First-principles data

formula; space group; method; result
Ir2ZrIn; I4/mmm, tetragonal; r²SCAN; "⟨V_Bader⟩(Ir) 20.9 Å^3; ⟨V_Bader⟩(In) 14.6 Å^3"
Ho5Pt3; P63/mcm, hexagonal; r²SCAN; "⟨V_Bader⟩(Ho) 18.1 Å^3; ⟨V_Bader⟩(Pt) 30.9 Å^3"
La2ScGe2; Immm, orthorhombic; r²SCAN; "⟨V_Bader⟩(La) 26.2 Å^3; ⟨V_Bader⟩(Sc) 18.1 Å^3; ⟨V_Bader⟩(Ge) 31.1 Å^3"
Rh3VS4; P-43m, cubic; r²SCAN; "⟨V_Bader⟩(Rh) 19.5 Å^3; ⟨V_Bader⟩(V) 8.9 Å^3; ⟨V_Bader⟩(S) 23.9 Å^3"
CuSc2B4O10; P21/c, monoclinic; r2SCAN+U; "⟨V_Bader⟩(Cu) 8.8 Å^3; ⟨V_Bader⟩(Sc) 8.6 Å^3; ⟨V_Bader⟩(B) 1.2 Å^3; ⟨V_Bader⟩(O) 11.2 Å^3"
SrLaMg6; Amm2, orthorhombic; r²SCAN; "⟨V_Bader⟩(Sr) 22.7 Å^3; ⟨V_Bader⟩(La) 32.2 Å^3; ⟨V_Bader⟩(Mg) 29.2 Å^3"
Rb2NaAsBr6; P21/c, monoclinic; r2SCAN+rVV10; "⟨V_Bader⟩(Rb) 29.0 Å^3; ⟨V_Bader⟩(Na) 9.3 Å^3; ⟨V_Bader⟩(As) 15.6 Å^3; ⟨V_Bader⟩(Br) 39.3 Å^3"
Li6OsN4; P42/nmc, tetragonal; r²SCAN; "⟨V_Bader⟩(Li) 3.1 Å^3; ⟨V_Bader⟩(Os) 15.8 Å^3; ⟨V_Bader⟩(N) 18.3 Å^3"
MnRhPtCu; Pmmm, orthorhombic; r²SCAN; "⟨V_Bader⟩(Mn) 9.9 Å^3; ⟨V_Bader⟩(Rh) 15.8 Å^3; ⟨V_Bader⟩(Pt) 18.1 Å^3; ⟨V_Bader⟩(Cu) 10.8 Å^3"
CoInCrS3; P21/m, monoclinic; r²SCAN; "⟨V_Bader⟩(Co) 11.1 Å^3; ⟨V_Bader⟩(In) 27.0 Å^3; ⟨V_Bader⟩(Cr) 9.6 Å^3; ⟨V_Bader⟩(S) 23.7 Å^3"
FeVMoO7; P-1, triclinic; r2SCAN+U; "⟨V_Bader⟩(Fe) 7.5 Å^3; ⟨V_Bader⟩(V) 7.5 Å^3; ⟨V_Bader⟩(Mo) 11.0 Å^3; ⟨V_Bader⟩(O) 16.4 Å^3"
InSnP14; Pnma, orthorhombic; r²SCAN; "⟨V_Bader⟩(In) 23.0 Å^3; ⟨V_Bader⟩(Sn) 28.1 Å^3; ⟨V_Bader⟩(P) 22.0 Å^3"
ZrNi5Al4; P4/mmm, tetragonal; r²SCAN; "⟨V_Bader⟩(Zr) 14.3 Å^3; ⟨V_Bader⟩(Ni) 17.6 Å^3; ⟨V_Bader⟩(Al) 5.9 Å^3"
Y6CoRh5; Cmmm; r²SCAN; "⟨V_Bader⟩(Y) 14.7 Å^3; ⟨V_Bader⟩(Co) 21.4 Å^3; ⟨V_Bader⟩(Rh) 25.8 Å^3"
Ba7IrAu3; Cm, monoclinic; r²SCAN; "⟨V_Bader⟩(Ba) 36.4 Å^3; ⟨V_Bader⟩(Ir) 43.0 Å^3; ⟨V_Bader⟩(Au) 48.0 Å^3"
Cs2Sn2Se5; C2/c, monoclinic; r2SCAN+rVV10; "⟨V_Bader⟩(Cs) 37.0 Å^3; ⟨V_Bader⟩(Sn) 19.6 Å^3; ⟨V_Bader⟩(Se) 37.1 Å^3"
Mg2NiCu; Fm-3m, cubic; r²SCAN; "⟨V_Bader⟩(Mg) 5.6 Å^3; ⟨V_Bader⟩(Ni) 23.7 Å^3; ⟨V_Bader⟩(Cu) 22.8 Å^3"
TlAgMnBr6; P312; r2SCAN+U+rVV10; "⟨V_Bader⟩(Tl) 21.1 Å^3; ⟨V_Bader⟩(Ag) 18.3 Å^3; ⟨V_Bader⟩(Mn) 12.3 Å^3; ⟨V_Bader⟩(Br) 33.4 Å^3"
YRhBi; Pnma, orthorhombic; r²SCAN; "⟨V_Bader⟩(Y) 16.2 Å^3; ⟨V_Bader⟩(Rh) 24.2 Å^3; ⟨V_Bader⟩(Bi) 26.9 Å^3"
MoCrAs3; C2/m, monoclinic; r²SCAN; "⟨V_Bader⟩(Mo) 14.7 Å^3; ⟨V_Bader⟩(Cr) 10.7 Å^3; ⟨V_Bader⟩(As) 20.0 Å^3"
CaCuSb; P63/mmc, hexagonal; r²SCAN; "⟨V_Bader⟩(Ca) 14.5 Å^3; ⟨V_Bader⟩(Cu) 19.3 Å^3; ⟨V_Bader⟩(Sb) 36.3 Å^3"
LaRuSb2; P4/nmm; r2SCAN+rVV10; "⟨V_Bader⟩(La) 22.3 Å^3; ⟨V_Bader⟩(Ru) 19.5 Å^3; ⟨V_Bader⟩(Sb) 29.2 Å^3"
Ta5NbTe12; C2/m, monoclinic; r2SCAN+rVV10; "⟨V_Bader⟩(Ta) 15.7 Å^3; ⟨V_Bader⟩(Nb) 15.5 Å^3; ⟨V_Bader⟩(Te) 33.4 Å^3"
NiSnAs; Pmn21, orthorhombic; r²SCAN; "⟨V_Bader⟩(Ni) 13.3 Å^3; ⟨V_Bader⟩(Sn) 21.1 Å^3; ⟨V_Bader⟩(As) 20.3 Å^3"
SmNiAs; P-6m2, hexagonal; r²SCAN; "⟨V_Bader⟩(Sm) 18.1 Å^3; ⟨V_Bader⟩(Ni) 16.3 Å^3; ⟨V_Bader⟩(As) 22.6 Å^3"
Ca3Ce2HfP6; C2/m; r²SCAN; "⟨V_Bader⟩(Ca) 13.8 Å^3; ⟨V_Bader⟩(Ce) 19.3 Å^3; ⟨V_Bader⟩(Hf) 14.0 Å^3; ⟨V_Bader⟩(P) 31.2 Å^3"
CsBiMgI6; P312, trigonal; r2SCAN+rVV10; "⟨V_Bader⟩(Cs) 40.9 Å^3; ⟨V_Bader⟩(Bi) 24.4 Å^3; ⟨V_Bader⟩(Mg) 6.6 Å^3; ⟨V_Bader⟩(I) 53.1 Å^3"
KCaAlF6; Imma, orthorhombic; r²SCAN; "⟨V_Bader⟩(K) 20.7 Å^3; ⟨V_Bader⟩(Ca) 11.7 Å^3; ⟨V_Bader⟩(Al) 3.0 Å^3; ⟨V_Bader⟩(F) 15.2 Å^3"
UPt2Si2; P4/nmm; r²SCAN; "⟨V_Bader⟩(U) 20.1 Å^3; ⟨V_Bader⟩(Pt) 22.4 Å^3; ⟨V_Bader⟩(Si) 11.3 Å^3"
NiPtF6; P-31c, trigonal; r2SCAN+U; "⟨V_Bader⟩(Ni) 8.7 Å^3; ⟨V_Bader⟩(Pt) 12.0 Å^3; ⟨V_Bader⟩(F) 12.2 Å^3"
Au2SbF8; C2/m, monoclinic; r2SCAN+rVV10; "⟨V_Bader⟩(Au) 20.1 Å^3; ⟨V_Bader⟩(Sb) 8.2 Å^3; ⟨V_Bader⟩(F) 13.4 Å^3"
C20H20F6O4PS12; P-1, triclinic; r2SCAN+rVV10; "⟨V_Bader⟩(C) 8.7 Å^3; ⟨V_Bader⟩(H) 5.8 Å^3; ⟨V_Bader⟩(P) 2.2 Å^3; ⟨V_Bader⟩(O) 13.2 Å^3; ⟨V_Bader⟩(S) 23.0 Å^3; ⟨V_Bader⟩(F) 15.1 Å^3"